Crystal & Space group & System & Functional & Cell parameter a [angstrom] & b-axis length [angstrom] & Unit-cell edge length c [angstrom] & ρ$_{calc}$ [g cm⁻³] & Average nearest-neighbor distance ⟨d$_{NN}$⟩ [angstrom] & Shortest Si nearest-neighbour distance [angstrom] \\
\hline
Hf2ZrGeSi2N8 & C2 & +2% uniaxial strain along [010] & PBEsol & 9.287 & 7.556 & 6.571 & 6.834 & 1.812 & 1.712 \\